{"formula": "WTiC", "sg": "R3m", "xc": "SevenNet-l3i5 (machine-learned potential)", "ΔEf [eV atom⁻¹]": -0.5}
{"formula": "AlTiC₂", "sg": "R3̄m", "xc": "r2SCAN", "ΔEf [eV atom⁻¹]": -0.2}
{"formula": "BP", "sg": "P63/mmc", "measured": "BP (cubic, F-43m): formation enthalpy = -29 kcal/mol (295 K, from violet phosphorus)", "xc": "PET-MAD-S 1.6 (machine-learned potential)", "ΔEf [eV atom⁻¹]": 0.9}
{"formula": "TaMoCN", "sg": "P3m1", "xc": "r2SCAN", "ΔEf [eV atom⁻¹]": -0.5}
{"formula": "Lu₂ZrB₆", "sg": "R3̄m", "xc": "PET-OMAD-S (machine-learned potential)", "ΔEf [eV atom⁻¹]": -0.8}
{"formula": "NaNSiO", "sg": "R3m", "xc": "LAK", "ΔEf [eV atom⁻¹]": -0.7}
{"formula": "Cu₂AgSn", "sg": "P6̄m2", "xc": "vdW-DF-cx", "ΔEf [eV atom⁻¹]": 0.2}
{"formula": "TaMoN₂", "sg": "Imm2", "xc": "r2SCAN", "ΔEf [eV atom⁻¹]": -0.9}
{"formula": "Zr₂RuC", "sg": "P6₃/mmc", "xc": "PBEsol", "ΔEf [eV atom⁻¹]": -0.5}
{"formula": "Mg₂PI", "sg": "R3̄m", "xc": "LDA", "ΔEf [eV atom⁻¹]": -0.9}
{"formula": "wurtzite SiGe", "sg": "P63mc", "xc": "r2SCAN", "ΔEf [eV atom⁻¹]": 0.0}
{"formula": "AuPd₂InSn₂", "sg": "P3̄m1", "xc": "PBE", "remark": "doubtful: it includes the strain energy of another functional's geometry", "ΔEf [eV atom⁻¹]": -0.3}
{"formula": "InBNP", "sg": "P3m1", "xc": "PET-OMAD-S (machine-learned potential)", "ΔEf [eV atom⁻¹]": -0.2}
{"formula": "EuGe2-type CaSi2", "sg": "P-3m1", "measured": "CaSi2 (R-3m): formation enthalpy = -151.04 kJ/mol", "xc": "PET-OMat-S (machine-learned potential)", "ΔEf [eV atom⁻¹]": -0.4}
{"formula": "AuAg₂Sb", "sg": "P3m1", "xc": "RPBE", "ΔEf [eV atom⁻¹]": 0.1}
{"formula": "LaAl₆", "sg": "Pm3̄m", "xc": "PBEsol", "ΔEf [eV atom⁻¹]": 0.6}